Zn$_{2}$CdMgSe$_{4}$ (I$\bar{4}$2m)
functional: BLYP
formation energy per atom: -1.0 eV/atom

Zn5SSe3Te (R3m)
functional: DFT-r2SCAN
average volume per atom: 23 A^3/atom

GaAlPSb (Cc)
functional: DFT-PBEsol
H$_{V}$ (empirical estimate): 5.782 GPa
aggregate compressional wave velocity V$_{P}$: 5.253 km s⁻¹
transverse elastic wave velocity in the polycrystal: 2.988 km s⁻¹
Debye temperature derived from elastic moduli: 342.1 K

AlGa$_{3}$PAs$_{3}$ (Pmm2)
functional: DFT-HSE06
formation energy per atom: -0.5 eV/atom

Hg$_{3}$MgSeTe$_{3}$ (R3m)
functional: PET-MAD-S 1.6 (machine-learned potential)
G$_{Hill}$: 12.56 GPa
polycrystalline Young's modulus (Hill): 34.14 GPa
elastic modulus C$_{11}$: 61.63 GPa
elastic modulus C$_{12}$: 30.68 GPa
elastic modulus C$_{13}$: 27.22 GPa
elastic modulus C$_{33}$: 69.03 GPa

Al$_{4}$In$_{3}$P$_{7}$ (R3m)
functional: vdW-DF-C09
harmonic mean of the directional hole effective masses: 0.291 m₀

wurtzite beryllia (P6$_{3}$mc), under biaxial strain of +1.5% in the (11$\bar{2}$0) plane, other dimensions fixed
functional: DFT (LDA)
E$_{strained}$ − E$_{unstrained}$: 5.068 meV/atom
mean in-plane stress σ$_{∥}$ (positive = tensile): 8.178 GPa

Li$_{2}$BaTe$_{2}$ (I4/mmm)
functional: PET-OMat-S+D3(BJ) (machine-learned potential)
bulk modulus: 33 GPa